reaction Ir(acac)(CO)2* + H* → Ir(CO)2* + Hacac* on Ir(100), Hacac: acetylacetone (enol), acac: acetylacetonate
functional: optB88-vdW//rev-vdW-DF2
remark: the same calculation in rev-vdW-DF2 missed its lab check; the saddle is only one stage's, and another may be higher; DFT didn't follow the whole path
activation energy relative to the separately adsorbed reactants: 0.93 eV

reaction MoBr4* + Si* → MoBr3* + SiBr* on Si-terminated Mo3Si(110) precovered with 8.9 Si per nm², 1.35 nm² cell
functional: r2SCAN+rVV10//rev-vdW-DF2
remark: the same calculation in rev-vdW-DF2 missed its lab check on clean surfaces' barriers; an adsorbed state may be short-lived; only an estimate, as no saddle converged
activation energy relative to the separately adsorbed reactants: 0.95 eV

reaction Mo(OH)Cl4* + H* → MoCl4* + H2O* on Mo/Si-terminated tetragonal MoSi2(110)
functional: r2SCAN+rVV10//rev-vdW-DF2
remark: the same calculation in rev-vdW-DF2 missed its lab check; the saddle is only one stage's, and another may be higher; DFT didn't follow the whole path
activation energy relative to the separately adsorbed reactants: 1.26 eV

reaction Ru(CH2CHCHCH2)(PhEt)* + O* → Ru(CH2CHCHCH2)* + cyclo[C(CH2CH3)(O)CHCHCHCHCH]* on Ru(0001), PhEt: ethylbenzene
functional: optB88-vdW//rev-vdW-DF2
remark: the same calculation in rev-vdW-DF2 missed its lab check; a bond is so stretched that an adsorbate may be little more than its pieces; the saddle is only one stage's, and another may be higher; a lower path, on which other bonds change too, may exist; the barrier may be far too high, as the path may not begin at the reactant's lowest pose; the path may not begin at the reactant's pose; DFT didn't follow the whole path
activation energy relative to the separately adsorbed reactants: 1.91 eV

surface reaction H2* + I* → HI* + H* on the Si/Ti-terminated Ti5Si3(0001) surface
functional: r2SCAN+rVV10//rev-vdW-DF2
remark: the same calculation in rev-vdW-DF2 missed its lab check; run without spin, with rev-vdW-DF2's change with spin added; the program warned about an electronic state; the barrier may be too low, as DFT didn't follow the whole path
activation energy relative to the separately adsorbed reactants: 2.86 eV

surface step RhCl(CO)2* + Si* → Rh(CO)2* + SiCl* on an Rh(211) slab carrying 3.7 preadsorbed Si atoms per nm², 1.07 nm² cell
functional: rev-vdW-DF2
remark: this method missed its lab check on clean surfaces' barriers; a bond is so stretched that an adsorbate may be little more than its pieces; a ligand is bound by another atom than usual; an adsorbed state may be short-lived; it may split as it lands
activation energy relative to the separately adsorbed reactants: 0.70 eV

the reaction H2* + Cl* → HCl* + H* on Ru/Si-terminated CsCl-type RuSi(110) precovered with 8.2 Cl per nm², 0.97 nm² cell
functional: RPBE//rev-vdW-DF2
remark: the layer rearranges into a higher form than its reference, and a lower one may exist; the surface itself rearranges; the layer has a lower arrangement that the search missed; the search may have missed a lower arrangement of the layer
activation energy relative to the separately adsorbed reactants: 1.02 eV

step H2* + I* → HI* + H* on Mo(321) with a preadsorbed I coverage of 6.3 nm⁻², 1.11 nm² cell
functional: rev-vdW-DF2
remark: this method missed its lab check on clean surfaces' barriers; an adsorbed state may be short-lived; only an estimate, as no saddle converged
activation energy relative to the separately adsorbed reactants: 1.53 eV
Ea of the reverse step, with the products adsorbed apart as the reference: 0.83 eV

reaction TiCp2* + H* → Ti(Cp)* + CpH* on Si/Ti-terminated C54-TiSi2(131) (axes a < b < c)
functional: rev-vdW-DF2
remark: this method missed its lab check; an adsorbate's ring lies on the surface, and has nearly left its metal; only an estimate, as no saddle converged
activation energy relative to the separately adsorbed reactants: 2.00 eV

reaction Hf(Cp)* + H* → Hf* + CpH* on Hf/N-terminated HfN(100)
functional: rev-vdW-DF2
remark: this method missed its lab check; a lower minimum lies just before the saddle; only an estimate, as no saddle converged
activation energy relative to the separately adsorbed reactants: 2.22 eV

elementary step NiCl* + H* → Ni* + HCl* on NiAl(100) with Al termination
functional: optB88-vdW//rev-vdW-DF2
remark: the same calculation in rev-vdW-DF2 missed its lab check; freeing the products takes more than this barrier; the path's real top is probably higher; only an estimate, as no saddle converged; a reactant or product has no intact minimum
activation energy relative to the separately adsorbed reactants: 2.32 eV

the reaction Ni(CH3)Cl* + H* → NiCl* + CH4* on Al-terminated Ni2Al3(10-11)
functional: optB88-vdW//rev-vdW-DF2
remark: the same calculation in rev-vdW-DF2 missed its lab check; the saddle is only one stage's, and another may be higher; DFT didn't follow the whole path
activation energy relative to the separately adsorbed reactants: 1.24 eV

the reaction Pt(Cp)* + H* → Pt* + CpH* on Pt(111)
functional: rev-vdW-DF2
remark: this method missed its lab check; the saddle is only one stage's, and another may be higher; DFT didn't follow the whole path
activation energy relative to the separately adsorbed reactants: 1.15 eV

surface reaction MoO2Br2* + SiCl3* ⟶ MoO2Br* + SiBrCl3* on the Si-terminated Mo5Si3(110) slab
functional: rev-vdW-DF2
remark: this method missed its lab check; only an estimate, as no saddle converged
activation energy relative to the separately adsorbed reactants: 1.41 eV

reaction Ti(N(CH3)2)3(Cp)* + H* → Ti(N(CH3)2)2(Cp)* + HN(CH3)2* on Si-terminated TiSi(210) (axes b < c < a)
functional: RPBE//rev-vdW-DF2
remark: only an estimate, as no saddle converged; further bonds break past the saddle
activation energy relative to the separately adsorbed reactants: 2.15 eV

surface step Si2H6* + I* → SiH3SiH2* + HI* on the Si-terminated NbSi2(10-12) surface carrying 5.2 preadsorbed I per nm², 1.53 nm² cell
functional: rev-vdW-DF2
remark: this method missed its lab check on clean surfaces' barriers; the surface itself rearranges; an adsorbed state may be short-lived; the barrier may be too high, as the path starts above the reactants' lowest state; the layer rearranges into a higher form than its reference, and a lower one may exist
activation energy relative to the separately adsorbed reactants: 3.21 eV